Calculations on an I substitutional on Se (site 3 of 4) in Cd2ZnSSe2 [Pm] (1 in 8) with SCAN+rVV10 (remark: doubtful: it includes the strain energy of another functional's geometry) yield a substitution energy E_sub of 1.3 eV.
Calculations on a Cl substitutional on N (site 2 of 2) in orthorhombic MgSiN2 (1 in 16) with GGA-PBEsol yield a substitution energy E_sub of 5.1 eV.
Calculations on a P substitutional on C (4-fold site) in Al6C3N2 [R-3m] (1 in 12) with GGA-PBEsol (remark: doubtful: it includes the strain energy of another functional's geometry) yield a substitution energy E_sub of 1.1 eV.
Calculations on Cu substituting for Mg in Mg2Ga5 [I4/mmm] (1 in 12) with AM05 (remark: doubtful: it includes the strain energy of another functional's geometry) yield a substitution energy E_sub of 0.9 eV.
With GGA-PBEsol, we obtain for a Se substitutional on As (next to 2 Al and 2 B) in AlBAs2 [P-4m2] (1 in 16) (remark: doubtful) a substitution energy E_sub of 0.5 eV.
Calculations on V substituting for Mo (next to 3 S and 3 Se) in WMo2S3Se3 [P3m1] (1 in 8) with PET-OMat-S+D3(BJ) (machine-learned potential) yield a substitution energy E_sub of -0.1 eV.
With vdW-DF2, we obtain for Cl substituting for Br (site 2 of 2) in Cs2TaSBr5 [I4mm] (1 in 20) (remark: doubtful: it includes the strain energy of another functional's geometry) a substitution energy E_sub of -0.5 eV.
With r²SCAN, we obtain for an Al substitutional on Ge (site 4 of 6) in SnGe3Si [Cm] (1 in 18) (remark: doubtful) a substitution energy E_sub of 0.1 eV.
With rVV10, we obtain for B substituting for Te (6-fold site) in β-As2Te3 [R-3m] (1 in 21) a substitution energy E_sub of 2.6 eV.
Calculations on an O substitutional on C in Ta3CN2 [P-6m2] (1 in 8) with OFR2 (remark: doubtful: it includes the strain energy of another functional's geometry) yield a substitution energy E_sub of -4.0 eV.
With r2SCAN+D3(BJ), we obtain for Re substituting for Mg in chalcopyrite MgSiP2 [I-42d] (1 in 16) a substitution energy E_sub of 3.6 eV.
Calculations on an Al substitutional on Ga in Cr-Pt-Ga compound CrPt6Ga [P4/mmm] (1 in 4) with GGA-PBEsol yield a substitution energy E_sub of -1.0 eV.
With MACE-MPA-0 (machine-learned potential), we obtain for Mo substituting for Cr (next to 8 Au and 4 Cr) in Cr3Au5 [Cmmm] (1 in 12) (remark: not the ground state) a substitution energy E_sub of 0.5 eV.
Calculations on a S substitutional on P (next to 1 Al and 3 Ga) in Ga2Al3N3P2 [R3m] (1 in 8) with r²SCAN yield a substitution energy E_sub of -0.5 eV.
With LDA, we obtain for a Sb substitutional on Se (next to 6 Pb) in Pb3Sn2S3Se2 [Cm] (1 in 6) (remark: doubtful: it includes the strain energy of another functional's geometry) a substitution energy E_sub of 1.8 eV.
Calculations on Ge substituting for Ga in AgGa2AsSe2 [I-4m2] (1 in 10) with r²SCAN yield a substitution energy E_sub of 1.7 eV.